{"formula": "Br3 Cs2 I3 Zr1", "sg": "#160", "xc": "DFT-PBEsol", "remark": "doubtful", "effective mass of electrons [m_e]": 1.24}
{"formula": "Ge1 N4 Si2", "sg": "#9", "xc": "GFN1-xTB (tight binding)", "effective mass of electrons [m_e]": 0.70}
{"formula": "GeSi3O8", "sg": "Cmmm", "case": "-0.8% biaxial strain in the (001) plane", "xc": "DFT-PBEsol", "effective mass of electrons [m_e]": 0.43}
{"formula": "As1 Be2 I1", "sg": "#156", "xc": "PBE+D3(BJ)", "effective mass of electrons [m_e]": 0.40}
{"formula": "iron trigallide", "sg": "#136", "case": "-1.2% biaxial strain in the (001) plane", "xc": "DFT-PBEsol", "effective mass of electrons [m_e]": 0.83}
{"formula": "Nb1 O6 Sc1 Sr2", "sg": "#123", "xc": "DFT (LDA)", "effective mass of electrons [m_e]": 0.41}
{"formula": "Br2 Cd1 O2 Zr1", "sg": "#99", "xc": "PBE+D3(BJ)", "effective mass of electrons [m_e]": 0.41}
{"formula": "Hf1 S4 Sn1", "sg": "#164", "case": "at 2 GPa", "xc": "DFT-PBEsol", "effective mass of electrons [m_e]": 0.41}
{"formula": "C2 Si1 Zr1", "sg": "#156", "case": "P3m1 order with 38% unlike pairs", "xc": "GLLB-SC", "effective mass of electrons [m_e]": 0.41}
{"formula": "Ge2 O6 Ti1", "sg": "#5", "case": "+3% uniaxial strain along [001]", "xc": "DFT-PBEsol", "effective mass of electrons [m_e]": 1.43}
{"formula": "silicon dioxide", "sg": "#9", "case": "-2.4% uniaxial strain along [010]", "xc": "DFT-PBEsol", "effective mass of electrons [m_e]": 0.55, "measured": "SiO2 (amorphous): electron mass = 0.5 m_e (film, tunnelling effective mass, thermally grown thin oxide, Fowler-Nordheim tunnelling)"}
{"formula": "Hf2 La1 Na1 O6", "sg": "#121", "case": "-2% biaxial strain in the (110) plane", "xc": "DFT-PBE", "remark": "doubtful", "effective mass of electrons [m_e]": 1.14}
{"formula": "Mo1 O6 W1", "sg": "#103", "case": "-2.25% biaxial strain in the (001) plane, other dimensions held", "xc": "DFT (LDA)", "remark": "doubtful", "effective mass of electrons [m_e]": 0.24}
{"formula": "O4 Si1 Sn1", "sg": "#187", "xc": "RPBE", "effective mass of electrons [m_e]": 0.57}
{"formula": "KCdF3", "sg": "Pm-3m", "case": "on the lattice of KZnF3", "xc": "DFT-PBE", "effective mass of electrons [m_e]": 0.44}
{"formula": "H8 In2 Mg1", "sg": "#164", "xc": "r2SCAN+rVV10", "effective mass of electrons [m_e]": 0.58}